First-principles data

Compound, Space group, Case, Theory, Remark, Result
ordered W0.75Mo0.25(310), #223, -, r2SCAN meta-GGA, -, work function 4.46 eV
Cd3Sn, #221, -, G0W0 from r2SCAN, -, lifetime of electrons at 2 eV by G0W0 13.8 fs; inelastic mean free path of electrons at 2 eV by G0W0 19.9 nm; inelastic mean free path of electrons at 5 eV by G0W0 3.7 nm; lifetime of holes at 2 eV by G0W0 9.5 fs; inelastic mean free path of holes at 2 eV by G0W0 12.6 nm
HgSi2O5, #14, -, r2SCAN meta-GGA, -, density 4.61 g/cm³; energy above competing phases 41 meV/atom; cohesive energy 5.33 eV/atom
TiO(SeO3), #15, -, r2SCAN+D4, -, density 4.04 g/cm³; energy above competing phases 20 meV/atom
Gd3GaO6, #36, -, r2SCAN meta-GGA, -, energy of formation -3.35 eV/atom
Ac2InGe2(100), #127, -, DFT (PBEsol), -, work function 3.67 eV
K4Tl8La4SeS11, Pm, -, r2SCAN meta-GGA, -, electronic permittivity by r2SCAN 5.76
ordered In0.2Al0.8As(130), #82, -, r2SCAN+rVV10, -, surface energy 1.07 J/m2
TmHO, #215, -, HSE06 hybrid DFT, 4f levels left out, computed least direct gap 4.15 eV; computed band gap with spin-orbit coupling 4.12 eV
NaCoGeO4, #11, -, r2SCAN meta-GGA, -, net moment 0.00 μB/atom
W2P4TeSe3, #6, "wavelength: 630, thickness: 500, diameter: 5, bias: 0, gap: HSE06, bands: semilocal", "a photodiode's simulation (drift-diffusion, with HSE06's gap and AMSET on r2SCAN's bands)", -, photodiode bandwidth 18.00 GHz; quantum efficiency at 630 nm 75 %; bandwidth-efficiency product 13.54 GHz; saturation current density 3384.6 A/cm²
Li4ZnGa2, R3m, -, r2SCAN meta-GGA, -, shear modulus 37 GPa; Young's modulus 87 GPa
LiSb2Se4, Fd-3m, -, r2SCAN+rVV10, -, energy of formation -0.46 eV/atom
MgPtS3, #148, -, r2SCAN+rVV10, -, density 5.65 g/cm³; energy above competing phases 132 meV/atom; cohesive energy 4.25 eV/atom
Nb4C3S2, P-3m1, "gap: HSE06, wavelength: 248, period: 100, width: 30, height: 150", "r2SCAN+rVV10, with independent particles", -, film's refractive index n at 248 nm 2.94; film's extinction coefficient k at 248 nm 2.07
Mg3CdTe4, Pmn21, -, HSE06 hybrid DFT, -, volume 34.2 Å³/atom